Computed values

second intermediate in the aqueous cleavage of the Ta-N bond of TaO(OH)2-NHTaO(OH)2 (a cluster model of the oxidised surface of a nitride of Ta) by HF2⁻, 3 further explicit waters, etchant at 1 mol/L, a path on which the metal first binds the new group; at this point: with the bond whole and a new group other than water on the metal | ωB97M-V/SMD//B3LYP-D4 | Ta-N Wiberg bond order (bond to the leaving group) 0.47 | intrinsic atomic orbital charge on the central Ta 2.04 e | intrinsic atomic orbital charge on the leaving N -0.97 e